Simulation summary

* zinc-blende InP (space group F-43m), Se on P's site, charge +1: HSE06 separation between the selenium atom and each of its 4 nearest indium atoms 2.73 Å, spring constant along the Se–In axis for each of the 4 nearest In atoms 3.0 eV/Å²